Relaxed structures from a DFT study of these cases:
- a Ga dangling bond (backed by three N) with added O near the interface of Si3N4 on the polar faces of GaN
- a Ga dangling bond (backed by three N) near the interface of Si3N4 on the polar faces of GaN

They can include metastable forms and reference structures, such as a clean host or a free molecule. Learned potentials proposed many of the starting structures, and made any amorphous part.

A periodic cell (Ga75H20N146OSi50, net moment 1 μB), relaxed in r2SCAN:
292
Lattice="11.4786 0 0 -0.4415 11.4701 0 -0.2932 -0.2245 23.9293" pbc="T T T"
H 7.247 10.301 0.022
N 10.16 1.231 0.448
N 0.031 6.63 0.548
N 9.183 4.404 0.688
N 1.687 0.432 0.841
N 6.994 1.966 0.797
N 3.841 2.714 0.842
N 0.762 3.566 0.843
N 6.134 4.981 0.765
N 2.168 8.857 0.831
N 10.54 9.636 0.782
N 4.304 11.09 0.783
N 3.058 5.776 0.863
N 8.304 7.357 0.927
N 5.265 8.079 0.891
N 7.418 10.404 1.011
Ga 8.738 2.5 1.254
Ga 10.134 7.841 1.349
Ga 9.233 10.972 1.317
Ga 6.53 0.273 1.447
Ga 0.404 1.678 1.361
Ga 5.693 3.172 1.409
Ga 10.949 4.876 1.421
Ga 4.753 6.262 1.412
Ga 1.785 7.029 1.364
Ga 0.842 10.183 1.386
Ga 3.374 0.901 1.455
Ga 2.585 4.086 1.465
Ga 7.847 5.562 1.46
Ga 3.918 9.338 1.492
Ga 6.998 8.615 1.558
N 0.358 1.741 3.337
N 8.798 2.506 3.269
N 10.968 4.834 3.34
N 1.694 7.09 3.349
N 10.107 7.847 3.31
N 9.221 10.938 3.295
N 6.535 0.197 3.4
N 3.476 0.948 3.405
N 5.656 3.261 3.369
N 2.572 4.003 3.407
N 7.877 5.551 3.38
N 4.816 6.319 3.382
N 3.912 9.364 3.411
N 0.816 10.123 3.36
N 7.003 8.613 3.462
Ga 1.684 0.45 3.988
Ga 10.092 1.237 3.989
Ga 7.014 1.997 3.958
Ga 3.902 2.734 4.027
Ga 0.804 3.511 3.994
Ga 9.212 4.269 3.982
Ga 6.103 5.032 4.017
Ga 3.026 5.808 3.981
Ga -0.05 6.604 4.015
Ga 8.352 7.337 4.017
Ga 2.124 8.861 4.019
Ga 10.531 9.647 3.973
Ga 7.457 10.428 4.006
Ga 5.231 8.084 4.058
Ga 4.346 11.157 4.055
N 7.011 1.989 5.928
N 0.81 3.513 5.947
N 9.217 4.277 5.932
N 3.025 5.807 5.945
N 10.528 9.647 5.932
N 1.692 0.457 5.961
N 10.093 1.222 5.952
N 3.904 2.742 5.978
N 6.117 5.036 5.957
N -0.064 6.585 5.961
N 8.344 7.347 5.958
N 5.229 8.097 5.993
N 2.135 8.875 5.966
N 7.456 10.415 5.957
N 4.348 11.159 5.999
Ga 6.565 0.211 6.597
Ga 3.452 0.963 6.623
Ga 0.38 1.734 6.614
Ga 8.766 2.495 6.583
Ga 5.678 3.247 6.584
Ga 2.577 4.026 6.593
Ga 10.982 4.79 6.589
Ga 7.885 5.555 6.563
Ga 4.786 6.3 6.6
Ga 1.716 7.086 6.593
Ga 10.104 7.878 6.601
Ga 7.006 8.628 6.581
Ga 3.897 9.372 6.613
Ga 0.809 10.147 6.611
Ga 9.217 10.911 6.61
N 8.765 2.501 8.534
N 5.674 3.243 8.531
N 2.577 4.022 8.549
N 10.998 4.792 8.54
N 7.881 5.569 8.499
N 4.791 6.289 8.547
N 1.722 7.09 8.534
N 10.11 7.904 8.549
N 6.999 8.633 8.526
N 6.558 0.201 8.559
N 3.455 0.961 8.585
N 0.388 1.732 8.582
N 3.896 9.359 8.555
N 0.814 10.138 8.578
N 9.215 10.908 8.571
Ga 9.21 4.306 9.123
Ga -0.05 6.603 9.136
Ga 8.336 7.356 9.123
Ga 5.237 8.081 9.144
Ga 1.693 0.435 9.25
Ga 10.089 1.227 9.19
Ga 6.998 1.99 9.182
Ga 3.906 2.763 9.197
Ga 0.838 3.513 9.239
Ga 6.132 5.018 9.161
Ga 3.016 5.8 9.2
Ga 2.136 8.86 9.221
Ga 7.445 10.403 9.2
Ga 4.343 11.136 9.179
Ga 10.546 9.678 9.285
N 9.205 4.349 11.046
N 8.345 7.38 11.037
N 10.067 1.239 11.127
N 7.004 1.985 11.144
N 3.906 2.769 11.144
N 6.144 4.985 11.112
N 3.009 5.798 11.145
N -0.053 6.637 11.055
N 5.247 8.046 11.08
N 4.323 11.088 11.133
N 1.693 0.41 11.217
N 0.834 3.522 11.238
N 2.15 8.835 11.181
N 7.424 10.407 11.177
N 10.554 9.738 11.315
Ga 10.969 4.869 11.649
Ga 6.505 0.202 11.742
Ga 3.462 0.961 11.712
Ga 8.789 2.571 11.679
Ga 7.873 5.624 11.72
Ga 4.8 6.249 11.709
Ga 10.094 7.895 11.733
Ga 7 8.59 11.708
Ga 0.355 1.703 11.844
Ga 5.671 3.22 11.8
Ga 1.681 7.047 11.816
Ga 3.933 9.277 11.752
Ga 2.612 4.045 11.93
Ga 9.133 10.998 11.882
Ga 0.926 10.1 12.013
H 0.228 1.484 13.382
O 3.602 1.066 13.52
N 9.014 2.94 13.53
N 6.211 0.285 13.624
N 10.807 5.202 13.579
N 8.092 5.763 13.637
N 5.018 6.103 13.604
N 9.999 7.816 13.63
N 6.984 8.264 13.59
N 1.408 7.112 13.738
N 4.058 8.688 13.747
N 2.967 4.284 13.8
N 9.052 -0.018 13.911
N 5.509 3.093 13.874
H 0.004 4.537 13.994
N 1.534 9.791 13.969
Si 9.172 4.567 14.079
Si 8.403 7.412 14.149
H 6.483 3.172 14.182
Si 5.499 7.607 14.195
H 4.237 9.607 14.177
Si -0.213 6.834 14.264
Si 4.947 1.245 14.353
Si 4.577 4.64 14.352
H 0.484 2.642 14.464
Si 2.374 8.327 14.486
H 9.323 10.925 14.468
Si 9.009 1.701 14.677
Si 6.976 11.306 14.72
N 0.578 3.41 15.132
Si 2.198 3.902 15.26
Si 0.881 10.582 15.264
N 1.494 0.788 15.547
N 7.508 1.41 15.466
N 9.246 4.319 15.742
N 10.658 10.623 15.71
N 4.574 0.389 15.923
N 10.18 1.841 15.927
N 3.369 2.701 15.856
N 5.694 7.65 15.907
N 8.469 7.867 15.855
N 6.543 10.184 15.901
N -0.38 6.79 16.018
N 4.713 4.808 16.088
Si 10.663 3.471 16.176
N 2.808 8.034 16.171
Si -0.083 0.773 16.333
Si 2.972 1.154 16.328
H 9.059 5.096 16.362
N 1.966 5.25 16.397
Si 7.035 8.6 16.43
Si 9.802 7.576 16.899
Si 4.376 7.913 16.907
N 1.288 10.007 16.907
Si 5.231 10.851 16.919
H 6.384 2.016 17.022
Si 4.539 3.316 16.979
Si 3.46 5.377 17.203
Si 0.518 5.756 17.156
Si -0.36 10.167 17.321
N -0.378 4.209 17.624
Si 2.51 9.149 17.614
N 4.247 9.551 17.556
N 5.681 2.318 17.706
H 6.814 6.031 17.833
N -0.136 0.283 18.041
N 2.551 1.355 17.964
N 10.297 8.894 17.96
N 9.399 6.419 18.086
N 4.07 6.682 18.104
N 7.087 8.766 18.145
N 6.849 0.103 18.165
N 3.501 3.986 18.199
H 1.992 0.627 18.383
H 8.764 2.128 18.632
N 0.61 6.743 18.596
Si 7.928 5.976 18.792
Si 7.369 10.351 18.882
Si 2.663 2.736 18.955
Si 5.918 1.261 19.144
N 9.656 2.194 19.118
Si 10.072 3.877 19.055
N 8.36 4.412 19.336
N 2.106 8.84 19.35
Si 10.362 0.67 19.44
Si 10.567 6.504 19.372
N 8.972 10.66 19.518
Si 6.501 8.116 19.713
Si 10.105 9.284 19.66
Si 4.279 6.266 19.83
N 4.974 -0.071 19.951
N 1.287 3.024 19.98
Si 1.606 7.259 19.955
N 3.8 2.299 20.139
N 10.927 4.973 20.083
N 5.431 4.891 20.169
N 7.498 6.852 20.241
N 2.567 5.85 20.281
N 9.899 7.755 20.326
N 4.895 7.913 20.274
N 6.635 9.744 20.317
N 6.398 2.463 20.36
Si 7.119 4.024 20.436
N 2.139 0.309 20.526
Si 1.121 4.649 20.624
N -0.032 9.877 20.614
Si 1.715 10.055 20.596
Si 3.774 0.735 20.801
Si 4.897 3.359 20.759
Si 4.779 9.727 20.806
Si 1.128 1.591 21.068
H -0.39 10.691 21.131
N 10.986 0.926 21.15
Si 8.69 7.359 21.473
H 0.166 8.226 21.531
N 0.705 7.361 21.573
N 3.139 9.868 21.684
Si 7.259 10.086 21.917
N 8.362 0.277 22.154
N 7.366 4.289 22.174
N 0.771 4.826 22.332
N 8.202 8.736 22.32
N 4.523 3.63 22.419
N 9.543 6.019 22.37
N 5.53 10.14 22.406
H 7.562 0.813 22.513
N 4.081 0.933 22.477
Si 9.801 1.253 22.51
N 1.676 2.296 22.548
N 10.121 3.028 22.526
H 5.503 6.116 22.565
Si -0.166 6.234 22.657
Si 8.97 4.389 22.841
Si 5.791 4.717 22.945
Si 3.431 2.401 23.05
Si 4.053 10.821 22.963
Si 0.38 3.348 23.051
H 1.934 8.631 23.738
H 10.176 9.395 23.69
H 7.957 7.287 23.846
H 5.011 7.911 23.801

A periodic cell (Ga75H20N146OSi50, charge -1), relaxed in r2SCAN:
292
Lattice="11.4786 0 0 -0.4415 11.4701 0 -0.2932 -0.2245 23.9293" pbc="T T T"
H 7.246 10.308 0.019
N 10.161 1.237 0.447
N 0.031 6.634 0.547
N 9.183 4.409 0.686
N 1.686 0.437 0.84
N 6.995 1.97 0.796
N 3.84 2.719 0.838
N 0.762 3.572 0.84
N 6.136 4.986 0.762
N 2.168 8.861 0.828
N 10.539 9.64 0.78
N 4.304 11.094 0.781
N 3.058 5.781 0.862
N 8.305 7.361 0.925
N 5.265 8.083 0.889
N 7.418 10.408 1.008
Ga 8.739 2.504 1.251
Ga 10.135 7.844 1.347
Ga 9.232 10.978 1.314
Ga 6.529 0.277 1.444
Ga 3.374 0.906 1.45
Ga 0.403 1.684 1.358
Ga 5.693 3.177 1.404
Ga 10.949 4.88 1.419
Ga 4.755 6.265 1.408
Ga 1.784 7.033 1.363
Ga 0.842 10.187 1.383
Ga 2.585 4.09 1.462
Ga 7.847 5.566 1.459
Ga 3.918 9.342 1.489
Ga 6.999 8.619 1.555
N 0.356 1.746 3.335
N 8.797 2.51 3.267
N 10.967 4.838 3.338
N 1.693 7.093 3.347
N 10.106 7.851 3.309
N 9.22 10.942 3.293
N 6.534 0.201 3.397
N 3.475 0.952 3.401
N 5.655 3.265 3.364
N 2.571 4.007 3.404
N 7.876 5.555 3.378
N 4.816 6.321 3.378
N 3.911 9.367 3.408
N 0.815 10.127 3.357
N 7.003 8.617 3.458
Ga 1.682 0.455 3.987
Ga 10.091 1.241 3.99
Ga 7.014 2.001 3.957
Ga 3.902 2.738 4.026
Ga 0.803 3.515 3.995
Ga 9.211 4.272 3.984
Ga 6.103 5.035 4.018
Ga 3.026 5.812 3.981
Ga -0.052 6.607 4.017
Ga 8.352 7.34 4.018
Ga 2.122 8.865 4.018
Ga 10.53 9.651 3.974
Ga 7.457 10.432 4.006
Ga 5.231 8.087 4.057
Ga 4.345 11.161 4.054
N 10.091 1.226 5.95
N 7.01 1.991 5.924
N 0.809 3.516 5.947
N 9.215 4.279 5.932
N 3.024 5.81 5.943
N 10.525 9.651 5.93
N 1.687 0.46 5.956
N 3.904 2.747 5.974
N 6.116 5.037 5.956
N -0.066 6.588 5.961
N 8.343 7.349 5.956
N 5.229 8.098 5.988
N 2.131 8.878 5.963
N 7.455 10.418 5.954
N 4.346 11.162 5.994
Ga 6.564 0.214 6.6
Ga 3.448 0.968 6.621
Ga 0.376 1.738 6.62
Ga 8.764 2.497 6.59
Ga 5.678 3.248 6.591
Ga 2.576 4.029 6.597
Ga 10.98 4.793 6.595
Ga 7.884 5.557 6.569
Ga 4.786 6.302 6.604
Ga 1.714 7.089 6.596
Ga 10.102 7.883 6.607
Ga 7.005 8.631 6.584
Ga 3.895 9.373 6.611
Ga 0.806 10.15 6.616
Ga 9.215 10.915 6.615
N 8.76 2.502 8.536
N 5.676 3.241 8.534
N 2.576 4.025 8.548
N 10.995 4.795 8.541
N 7.881 5.569 8.5
N 4.791 6.289 8.546
N 1.72 7.092 8.534
N 6.997 8.634 8.523
N 3.893 9.356 8.545
N 6.555 0.202 8.554
N 3.448 0.967 8.572
N 0.383 1.736 8.583
N 10.108 7.91 8.551
N 0.81 10.142 8.578
N 9.213 10.913 8.569
Ga 9.206 4.304 9.137
Ga -0.053 6.607 9.143
Ga 8.334 7.358 9.13
Ga 5.235 8.084 9.149
Ga 10.083 1.23 9.208
Ga 6.998 1.985 9.205
Ga 3.905 2.764 9.204
Ga 0.836 3.516 9.247
Ga 6.132 5.017 9.171
Ga 3.015 5.803 9.206
Ga 2.133 8.864 9.227
Ga 7.444 10.406 9.208
Ga 4.333 11.139 9.17
Ga 1.691 0.439 9.255
Ga 10.54 9.687 9.301
N 8.344 7.38 11.039
N 10.064 1.244 11.135
N 3.906 2.769 11.142
N 9.203 4.347 11.053
N 6.145 4.98 11.114
N 3.009 5.801 11.146
N -0.055 6.642 11.056
N 5.245 8.046 11.078
N 4.298 11.088 11.099
N 1.688 0.415 11.214
N 7.005 1.968 11.162
N 0.834 3.527 11.239
N 2.146 8.839 11.181
N 7.424 10.403 11.168
N 10.544 9.75 11.322
Ga 3.458 0.96 11.723
Ga 8.788 2.569 11.725
Ga 10.967 4.872 11.659
Ga 7.873 5.624 11.732
Ga 4.803 6.248 11.716
Ga 10.091 7.904 11.737
Ga 6.999 8.595 11.716
Ga 6.482 0.169 11.757
Ga 5.675 3.209 11.818
Ga 1.681 7.052 11.821
Ga 3.934 9.286 11.756
Ga 0.35 1.706 11.855
Ga 2.616 4.044 11.937
Ga 9.11 11.018 11.932
Ga 0.92 10.107 12.018
H 0.255 1.489 13.389
O 3.582 1.092 13.528
N 6.096 0.082 13.588
N 9.041 2.957 13.556
N 10.817 5.222 13.581
N 8.103 5.773 13.64
N 5.026 6.093 13.607
N 10.003 7.829 13.632
N 6.983 8.253 13.587
N 1.414 7.127 13.74
N 4.06 8.683 13.743
N 2.978 4.288 13.8
N 9.011 0.016 13.909
N 5.516 3.071 13.857
H 0.012 4.556 14
N 1.535 9.804 13.969
Si 9.182 4.576 14.085
H 4.277 9.612 14.138
H 6.482 3.102 14.203
Si 8.405 7.42 14.151
Si 5.501 7.601 14.197
Si 4.97 1.166 14.327
Si 4.597 4.617 14.348
Si -0.208 6.849 14.264
H 0.486 2.662 14.462
Si 2.383 8.344 14.485
H 9.257 10.95 14.477
Si 7.36 -0.077 14.718
Si 8.902 1.745 14.762
N 0.587 3.437 15.121
Si 2.207 3.91 15.26
Si 0.879 10.598 15.265
N 7.432 1.442 15.458
N 1.486 0.801 15.551
N 9.265 4.347 15.75
N 10.657 10.629 15.711
N 4.553 0.379 15.924
N 10.184 1.869 15.939
N 3.357 2.717 15.874
N 5.698 7.65 15.908
N 8.47 7.882 15.854
N 6.533 10.199 15.894
N -0.371 6.806 16.02
N 4.732 4.801 16.086
Si 10.676 3.481 16.171
N 2.812 8.048 16.172
Si -0.101 0.786 16.322
Si 2.971 1.163 16.322
H 9.08 5.122 16.37
N 1.98 5.262 16.401
Si 7.031 8.631 16.413
Si 9.803 7.591 16.895
Si 4.382 7.922 16.906
N 1.291 10.019 16.908
Si 5.239 10.855 16.908
H 6.399 1.994 16.984
Si 4.554 3.307 16.975
Si 3.479 5.373 17.199
Si 0.528 5.767 17.154
Si -0.358 10.179 17.318
N -0.366 4.223 17.623
Si 2.518 9.163 17.609
N 4.253 9.554 17.568
N 5.699 2.304 17.69
H 6.813 6.037 17.833
N -0.137 0.288 18.042
N 2.559 1.357 17.967
N 10.305 8.903 17.962
N 9.401 6.432 18.084
N 4.079 6.683 18.1
N 7.092 8.767 18.14
N 6.85 0.092 18.177
N 3.522 3.989 18.206
H 1.987 0.634 18.377
H 8.826 2.125 18.521
N 0.614 6.75 18.599
Si 7.931 5.986 18.787
Si 2.667 2.743 18.949
Si 7.372 10.35 18.878
Si 10.078 3.884 19.046
Si 5.937 1.261 19.127
N 9.653 2.2 19.115
N 8.364 4.423 19.333
Si 10.36 0.676 19.431
Si 10.568 6.512 19.367
N 2.107 8.848 19.351
N 8.974 10.663 19.526
Si 6.501 8.121 19.703
Si 10.11 9.291 19.659
Si 4.281 6.272 19.822
N 4.976 -0.059 19.956
N 1.284 3.032 19.974
Si 1.61 7.268 19.952
N 10.925 4.981 20.084
N 3.78 2.316 20.16
N 5.434 4.901 20.175
N 7.5 6.859 20.24
N 2.569 5.858 20.282
N 9.904 7.762 20.327
N 4.896 7.917 20.274
N 6.638 9.744 20.317
N 6.392 2.471 20.352
Si 7.12 4.028 20.426
N 2.14 0.314 20.531
Si 1.121 4.656 20.617
N -0.029 9.881 20.623
Si 1.718 10.06 20.596
Si 3.776 0.746 20.799
Si 4.897 3.366 20.754
Si 4.783 9.737 20.799
N 10.986 0.938 21.146
Si 1.13 1.6 21.06
H -0.386 10.699 21.132
Si 8.691 7.367 21.468
H 0.169 8.234 21.534
N 0.709 7.368 21.578
N 3.141 9.87 21.686
Si 7.261 10.088 21.912
N 8.364 0.28 22.156
N 7.369 4.291 22.17
N 0.772 4.832 22.329
N 8.205 8.74 22.325
N 4.528 3.636 22.419
N 9.544 6.025 22.371
N 5.534 10.145 22.407
H 7.565 0.814 22.518
N 4.081 0.937 22.48
Si 9.803 1.258 22.501
N 1.676 2.303 22.545
N 10.122 3.034 22.526
H 5.511 6.123 22.565
Si -0.165 6.239 22.651
Si 8.971 4.395 22.836
Si 5.796 4.722 22.938
Si 3.433 2.407 23.043
Si 0.382 3.354 23.046
Si 4.054 10.824 22.957
H 1.933 8.634 23.735
H 10.172 9.397 23.688
H 7.96 7.292 23.843
H 5.011 7.917 23.798

A periodic cell (Ga75H20N146OSi50, charge +1), relaxed in r2SCAN:
292
Lattice="11.4786 0 0 -0.4415 11.4701 0 -0.2932 -0.2245 23.9293" pbc="T T T"
H 7.244 10.303 0.02
N 10.16 1.236 0.446
N 0.03 6.636 0.547
N 9.182 4.408 0.688
N 6.993 1.97 0.792
N 3.841 2.719 0.841
N 0.76 3.572 0.842
N 6.132 4.986 0.764
N 2.169 8.863 0.826
N 10.539 9.641 0.778
N 4.303 11.096 0.782
N 1.686 0.443 0.869
N 3.055 5.781 0.889
N 8.302 7.361 0.925
N 5.264 8.085 0.888
N 7.417 10.408 1.009
Ga 8.735 2.505 1.256
Ga 10.13 7.847 1.349
Ga 9.23 10.976 1.317
Ga 6.533 0.279 1.449
Ga 0.391 1.692 1.368
Ga 5.696 3.177 1.411
Ga 10.946 4.882 1.424
Ga 4.764 6.27 1.414
Ga 1.773 7.042 1.37
Ga 0.838 10.179 1.385
Ga 3.386 0.909 1.462
Ga 2.579 4.078 1.471
Ga 7.847 5.567 1.462
Ga 3.919 9.343 1.492
Ga 6.999 8.62 1.56
N 0.357 1.745 3.338
N 8.797 2.51 3.268
N 10.967 4.838 3.34
N 1.693 7.094 3.348
N 10.106 7.852 3.308
N 9.22 10.942 3.293
N 6.534 0.202 3.4
N 3.475 0.952 3.406
N 5.655 3.265 3.368
N 2.572 4.008 3.408
N 7.875 5.555 3.379
N 4.813 6.322 3.379
N 3.911 9.369 3.409
N 0.816 10.129 3.355
N 7.002 8.617 3.462
Ga 1.683 0.455 3.991
Ga 10.089 1.24 3.99
Ga 7.014 2 3.961
Ga 3.904 2.739 4.03
Ga 0.801 3.516 3.998
Ga 9.21 4.273 3.983
Ga 6.103 5.035 4.019
Ga 3.026 5.813 3.986
Ga -0.054 6.608 4.017
Ga 8.351 7.34 4.018
Ga 2.125 8.867 4.019
Ga 10.529 9.651 3.973
Ga 7.457 10.431 4.006
Ga 5.231 8.089 4.059
Ga 4.348 11.161 4.057
N 7.01 1.992 5.928
N 0.81 3.516 5.948
N 9.216 4.28 5.933
N 3.024 5.81 5.946
N 10.528 9.651 5.93
N 1.691 0.46 5.961
N 10.093 1.226 5.951
N 3.903 2.745 5.979
N 6.116 5.039 5.958
N -0.064 6.588 5.961
N 8.344 7.349 5.958
N 5.228 8.099 5.992
N 2.134 8.878 5.965
N 7.456 10.418 5.957
N 4.347 11.162 5.999
Ga 6.565 0.213 6.597
Ga 3.451 0.966 6.623
Ga 0.379 1.737 6.615
Ga 8.766 2.498 6.583
Ga 5.678 3.25 6.585
Ga 2.576 4.029 6.595
Ga 10.981 4.794 6.589
Ga 7.885 5.558 6.563
Ga 4.786 6.303 6.601
Ga 1.714 7.089 6.593
Ga 10.103 7.882 6.6
Ga 7.006 8.63 6.579
Ga 3.897 9.374 6.612
Ga 0.808 10.15 6.612
Ga 9.217 10.914 6.608
N 8.765 2.503 8.534
N 5.674 3.245 8.533
N 10.997 4.794 8.541
N 7.881 5.57 8.501
N 4.791 6.29 8.549
N 1.722 7.091 8.536
N 10.109 7.906 8.549
N 6.998 8.634 8.525
N 6.558 0.202 8.559
N 3.454 0.964 8.586
N 0.387 1.734 8.583
N 2.577 4.024 8.552
N 3.896 9.36 8.554
N 0.814 10.141 8.578
N 9.216 10.911 8.569
Ga 9.209 4.307 9.123
Ga -0.052 6.605 9.135
Ga 8.336 7.358 9.121
Ga 5.237 8.083 9.142
Ga 1.692 0.438 9.249
Ga 10.088 1.23 9.191
Ga 7 1.991 9.179
Ga 3.906 2.764 9.195
Ga 0.836 3.515 9.237
Ga 6.132 5.02 9.159
Ga 3.016 5.802 9.198
Ga 2.134 8.863 9.218
Ga 7.447 10.403 9.194
Ga 4.341 11.138 9.173
Ga 10.545 9.68 9.281
N 9.204 4.349 11.047
N 8.345 7.381 11.037
N 10.068 1.242 11.129
N 7.005 1.984 11.145
N 3.907 2.77 11.148
N 6.145 4.985 11.115
N -0.055 6.639 11.056
N 5.247 8.045 11.08
N 4.317 11.088 11.131
N 1.692 0.413 11.22
N 0.835 3.525 11.241
N 3.009 5.799 11.15
N 2.147 8.836 11.18
N 7.427 10.405 11.171
N 10.552 9.741 11.314
Ga 10.967 4.871 11.647
Ga 6.508 0.195 11.722
Ga 3.46 0.96 11.714
Ga 8.79 2.571 11.683
Ga 7.875 5.625 11.716
Ga 4.803 6.249 11.704
Ga 10.092 7.899 11.728
Ga 7 8.592 11.704
Ga 3.931 9.276 11.745
Ga 0.354 1.706 11.846
Ga 5.675 3.219 11.792
Ga 1.678 7.05 11.809
Ga 2.613 4.044 11.916
Ga 9.133 11.001 11.882
Ga 0.921 10.102 12.003
H 0.231 1.499 13.386
O 3.611 1.086 13.524
N 9.009 2.943 13.537
N 6.204 0.253 13.603
N 10.799 5.206 13.58
N 8.086 5.769 13.638
N 5.017 6.096 13.608
N 9.997 7.819 13.629
N 6.98 8.265 13.588
N 1.411 7.105 13.739
N 4.055 8.681 13.746
N 2.98 4.282 13.81
N 9.05 -0.015 13.909
N 5.518 3.083 13.889
H -0.007 4.539 13.993
N 1.528 9.783 13.969
Si 9.165 4.571 14.082
Si 8.4 7.418 14.148
H 6.496 3.15 14.192
Si 5.498 7.61 14.195
H 4.237 9.602 14.171
Si 4.97 1.24 14.342
Si -0.22 6.836 14.265
Si 4.603 4.63 14.367
H 0.482 2.656 14.461
Si 2.375 8.326 14.485
H 9.32 10.929 14.465
Si 8.986 1.705 14.69
Si 6.978 11.313 14.714
N 0.572 3.424 15.133
Si 2.185 3.921 15.279
Si 0.877 10.582 15.263
N 7.487 1.403 15.45
N 1.495 0.79 15.538
N 9.238 4.327 15.747
N 10.656 10.629 15.709
N 4.577 0.409 15.916
N 10.18 1.851 15.924
N 3.348 2.73 15.87
N 5.693 7.655 15.907
N 8.468 7.873 15.854
N 6.534 10.185 15.892
N -0.38 6.797 16.018
N 4.726 4.815 16.098
Si 10.655 3.481 16.18
N 2.809 8.037 16.173
Si -0.085 0.779 16.328
Si 2.971 1.164 16.314
H 9.048 5.106 16.364
N 1.969 5.268 16.402
Si 7.035 8.605 16.429
Si 9.801 7.583 16.9
Si 4.377 7.921 16.91
N 1.285 10.01 16.906
Si 5.232 10.864 16.912
H 6.391 2.021 17.023
Si 4.544 3.326 16.987
Si 3.465 5.387 17.21
Si 0.513 5.768 17.16
Si -0.363 10.174 17.32
N 4.242 9.564 17.547
N -0.376 4.219 17.625
Si 2.506 9.156 17.617
N 5.679 2.316 17.704
H 6.816 6.037 17.834
N -0.134 0.291 18.038
N 2.553 1.362 17.954
N 10.296 8.901 17.961
N 9.401 6.427 18.089
N 4.074 6.691 18.107
N 7.086 8.775 18.143
N 6.846 0.109 18.163
N 3.501 3.994 18.202
H 1.971 0.641 18.357
H 8.772 2.136 18.618
N 0.611 6.751 18.599
Si 7.93 5.982 18.793
Si 7.371 10.358 18.882
Si 2.665 2.738 18.955
Si 5.914 1.267 19.148
N 9.658 2.201 19.115
Si 10.074 3.884 19.058
N 8.364 4.42 19.339
N 2.108 8.846 19.35
Si 10.363 0.678 19.438
Si 10.569 6.512 19.375
N 8.973 10.669 19.516
Si 6.504 8.125 19.712
Si 10.104 9.293 19.66
Si 4.284 6.272 19.833
N 4.975 -0.071 19.951
N 1.295 3.029 19.984
Si 1.609 7.266 19.956
N 3.811 2.298 20.128
N 10.935 4.979 20.085
N 5.433 4.897 20.167
N 7.502 6.861 20.242
N 2.571 5.858 20.282
N 9.899 7.764 20.329
N 4.898 7.921 20.273
N 6.638 9.753 20.317
N 6.4 2.47 20.358
Si 7.123 4.029 20.437
N 2.14 0.316 20.518
Si 1.128 4.655 20.627
N -0.031 9.882 20.615
Si 1.715 10.061 20.594
Si 3.775 0.737 20.798
Si 4.899 3.365 20.757
Si 4.781 9.733 20.807
N 10.986 0.932 21.148
Si 1.127 1.593 21.067
H -0.391 10.695 21.132
Si 8.69 7.366 21.478
H 0.168 8.234 21.532
N 0.703 7.365 21.57
N 3.138 9.875 21.683
Si 7.26 10.096 21.918
N 8.361 0.286 22.153
N 7.365 4.295 22.174
N 0.777 4.831 22.335
N 8.203 8.745 22.32
N 4.518 3.637 22.415
N 9.545 6.023 22.368
N 5.531 10.146 22.406
H 7.562 0.82 22.519
N 4.08 0.938 22.475
Si 9.8 1.259 22.509
N 10.122 3.034 22.523
N 1.673 2.294 22.552
H 5.499 6.12 22.562
Si -0.167 6.238 22.658
Si 8.969 4.394 22.842
Si 5.791 4.722 22.944
Si 3.432 2.405 23.05
Si 4.055 10.827 22.964
Si 0.377 3.351 23.051
H 1.934 8.634 23.733
H 10.172 9.399 23.686
H 7.953 7.29 23.844
H 5.013 7.917 23.798
